[HSE06 hybrid DFT] BaTi5O11 [P21/c], metal: Al, role: anode: mean voltage with Al down to 0.05 V = 0.20 V, capacity for Al down to 0.05 V = 3152 mAh/g, change of volume with Al down to 0.05 V = 153 %